Computed values

Task: estimate the HSE06+D3(BJ) result for a three-Hf-backed O dangling-bond trap near the amorphous HfO₂/single-layer MoS₂ interface (1.4 Å into the amorphous HfO2 from interface 2, total charge +1, reaction: O-H + H on an anion → bare O + H2) (remark: one path at one site in one model; not checked against measurements).
Answer: energy of the initial state relative to the neutral dangling bond alone, H2 in the gas and a hole at the valence edge of monolayer MoS2 -5.57 eV